DFT results

mBEEF gives Sr2RuMnO6 (P4/mbm) a magnetization M of 0.58 Bohr magnetons per atom.

r2SCAN gives Al₂Co₂AuFeTi₂ (No. 115) (remark: not the ground state; doubtful: the cell isn't fully relaxed) a magnetization M of 0.25 Bohr magnetons per atom.

PBEsol+SOC gives MnK₂Br₄ (No. 139) (remark: not the ground state) a magnetization M of 0.71 Bohr magnetons per atom.

r2SCAN predicts that Ni₃Fe₄ (No. 139) has a magnetization M of 1.88 Bohr magnetons per atom.

HSE06 predicts that Pt₆CrY (No. 123) has a magnetization M of 0.26 Bohr magnetons per atom.

PBEsol gives Mo₃Ni₂O₈ (No. 186) (remark: doubtful: this method may have relaxed the cell to another structure than the given one) a magnetization M of 0.30 Bohr magnetons per atom.

HSE06 gives CuAl2-type Sn₂Fe (under +4.5% shear between [100] and [001]) a magnetization M of 0.77 Bohr magnetons per atom.

BEEF-vdW gives VBiSe₄ (No. 12) (same cell size and shape as BiTaSe₄) a magnetization M of 0.06 Bohr magnetons per atom.

r2SCAN-L gives ErOF (Cmme) a magnetization M of 0.00 Bohr magnetons per atom.

HSEsol gives GaMn₆Ge (No. 123) a magnetization M of 0.99 Bohr magnetons per atom.

PBEsol predicts that AgRuF₆ (No. 148) has a magnetization M of 0.38 Bohr magnetons per atom.

PBEsol predicts that Ga₂Co₄MnV (No. 166) (under biaxial strain of +1.5% in the (0001) plane) has a magnetization M of 0.75 Bohr magnetons per atom.